Compound	System	Method	Remark	Adsorption energy (negative if bound) [eV]	Energy of adsorption from half an isolated H2 molecule [eV]
atomic H adsorbed on α-quartz SiO2(10-10) with 7.6 vicinal silanols per nm²	surface coverage 0.76 /nm²	rev-vdW-DF2//r2SCAN+rVV10	the same calculation in r2SCAN+rVV10 missed its lab check	-0.07	2.36